- tetragonal Pd2BaGeAs (I4/mmm): r2SCAN+rVV10 formation enthalpy -0.80 eV/atom
- orthorhombic CuYSrSTe2 (Cmcm): DFT (r2SCAN) formation enthalpy -1.59 eV/atom
- rhombohedral CdRbK3P2 (R3m): SCAN+rVV10 formation enthalpy -0.44 eV/atom
- monoclinic GeSbTe3 (P2_1/m), 2D slab, 1 layer: r2SCAN+rVV10 formation enthalpy 0.00 eV/atom
- monoclinic VTiZrHfTe8 (Cm): rev-vdW-DF2 formation enthalpy -0.67 eV/atom
- Y3MnAl3SiGe (P-6): WC (remark: doubtful: it includes the strain energy of another functional's geometry) formation enthalpy -0.67 eV/atom
- tetragonal Zn4Pt2Sr (P4_2/mnm): optB88-vdW (remark: doubtful: it includes the strain energy of another functional's geometry) formation enthalpy -0.64 eV/atom
- orthorhombic In3Ag2CuMg6Ba3 (Fmm2): DFT (LDA) (remark: doubtful: it includes the strain energy of another functional's geometry) formation enthalpy -0.24 eV/atom
- monoclinic Ge3Sn3Si2 (Cm): hybrid DFT (HSE06) (remark: doubtful: it includes the strain energy of another functional's geometry) formation enthalpy 0.07 eV/atom
- orthorhombic NbTa3S8 (Imm2): PET-OMat-S (machine-learned potential) (remark: doubtful: it includes the strain energy of another functional's geometry) formation enthalpy -1.04 eV/atom
- tetragonal KN3 (I4/mcm): PET-OMat-S (machine-learned potential) formation enthalpy -0.24 eV/atom [measured: formation enthalpy = -0.33 kcal/mol]
- rhombohedral AlGaPd6Ba2 (R-3): DFT (r2SCAN) (remark: doubtful: it includes the strain energy of another functional's geometry) formation enthalpy -0.65 eV/atom
- SrCaAuN (Cmcm): SCAN (remark: doubtful: it includes the strain energy of another functional's geometry) formation enthalpy -0.93 eV/atom
- monoclinic Al2MgSeS3 (Cm): DFT (r2SCAN) formation enthalpy -1.33 eV/atom
- rhombohedral Sn3CuAu3 (R-3): DFT (r2SCAN) formation enthalpy -0.01 eV/atom
- orthorhombic Al2Ba3Ge2 (Immm): SevenNet-0 (machine-learned potential) formation enthalpy -0.55 eV/atom
- Pt4NiCo5 (Cmmm): DFT-PBEsol formation enthalpy -0.06 eV/atom
- trigonal PtF3 (P321): PET-MAD-S 1.6 (machine-learned potential) formation enthalpy -1.26 eV/atom
- monoclinic SnAg5Au6 (C2/m): DFT (r2SCAN) formation enthalpy -0.04 eV/atom
- orthorhombic Sn2S2TeSe (Pmc2_1): HSE06+D3(BJ) (remark: doubtful: it includes the strain energy of another functional's geometry) formation enthalpy -0.40 eV/atom
- ZnSnPAs (I212121): r2SCAN+rVV10 formation enthalpy -0.25 eV/atom
- MgHg2Se3 (Imm2): OFR2 (remark: doubtful: it includes the strain energy of another functional's geometry) formation enthalpy -0.57 eV/atom
- tetragonal MnK2Cl4Br2 (I4/mmm): TM (remark: doubtful: it includes the strain energy of another functional's geometry) formation enthalpy -1.52 eV/atom
- TlCuF3 (I4/mcm): r2SCAN+rVV10+SOC (remark: doubtful: it includes the strain energy of another functional's geometry) formation enthalpy -1.83 eV/atom
- monoclinic Al2Ga3P2As3 (C2): r2SCAN+SOC formation enthalpy -0.56 eV/atom
- hexagonal Ti3Zr3Ge2P (P-62m): mBEEF formation enthalpy -0.97 eV/atom
- Ta2WMn (Pmma): DFT-PBEsol formation enthalpy -0.14 eV/atom
- CsTlI4 (P21/c): r2SCAN+D3(BJ)-ATM formation enthalpy -1.11 eV/atom
- orthorhombic Sc3As2Se (Immm): DFT-PBEsol formation enthalpy -1.56 eV/atom
- Hg4PoTe3 (Pm-3m): RPA@r2SCAN formation enthalpy 0.00 eV/atom
- monoclinic FeCrNa6Si2C2O14 (Pm): DFT (r2SCAN) (remark: not the ground state) formation enthalpy -2.21 eV/atom
- Mo2Pd3 (I4/mmm): DFT (LDA) (remark: doubtful: it includes the strain energy of another functional's geometry) formation enthalpy -0.07 eV/atom